DFT results

Ni5Ca [P6/mmm, No. 191] was studied in SevenNet-0 (machine-learned potential), where its heat of formation equals -0.12 eV atom⁻¹.
In2Ga4ScAlSe12 [P1] (+1.5% biaxial strain in the (010) plane, other dimensions held) was studied in PBE, where its computed electronic band gap equals 0.57 eV.
NbZrO4 [P4/mmm, No. 123] (+0.8% [001] uniaxial strain) was studied in PET-OMat-S (machine-learned potential), where its mean atomic volume equals 11.0 Å^3/atom.
Within PBEsol, TiHf3Si4 [Cmmm, No. 65] is found to have a mean atomic volume of 18.0 Å^3/atom.